DFT results

MnPd2 [Pnma] / DFT (r2SCAN) / maximum local magnetic moment 4.16 μ_B / net magnetization 0.00 T / spin polarization ratio at the Fermi energy (absolute value) 0.00 % / FM stabilisation energy against the most favourable competing order -88 meV per magnetic atom; vs experiment: ordered moment = 4 μB (orthorhombic, powder, for Mn, sample with 32 at% Mn, neutron diffraction)
SrCa2O2(O2) [P4/nmm] / DFT (r2SCAN) / formation energy from the elements -2.7 eV/atom
Re$_5$RuN$_2$ [No. 10] / DFT (r2SCAN) / crystal density 18.18 g cm⁻³ / energy relative to the most stable decomposition products 18 meV per atom / crystal binding energy relative to isolated atoms 6.78 eV/atom / DOS at the Fermi level 0.34 per eV per atom
Sc$_3$V$_6$C$_8$ [No. 162], (2$\bar{1}$$\bar{1}$2) surface / DFT (r2SCAN) / work function Φ 3.8 eV
Na2Ba7Si2S7 [P21/m] / DFT (r2SCAN) / formation energy from the elements -1.9 eV/atom
ScIrMo$_3$O$_{12}$ [No. 148] / r²SCAN+U / V/N 18 Å³ per atom
Hf$_2$ZrCN$_2$ [No. 15] / DFT (r2SCAN) / bulk modulus K 261 GPa
Ni$_5$Cu$_7$ [No. 65], (201) surface / BEEF-vdW, on RPBE's structures / BEEF-vdW hydrogen adsorption energy E$_{ads}$ -0.34 eV / BEEF-vdW sulfur adsorption energy E$_{ads}$ -1.67 eV / E$_{ads}$(H) − E$_{ads}$(S) (BEEF-vdW) 1.33 eV
Cu$_{19}$O$_{10}$ [No. 10], (010) surface / r²SCAN+U+rVV10 / work function Φ 5.3 eV
Ca$_3$Nb$_2$S$_7$ [No. 36] / r²SCAN+rVV10 / formation energy from the elements -1.7 eV/atom
Rh$_5$Ge$_3$ [No. 193] / DFT (r2SCAN) / V/N 15 Å³ per atom
ZnAl$_3$GeN$_5$ [No. 20] / hybrid DFT (HSE06) / theoretical min. direct gap 4.37 eV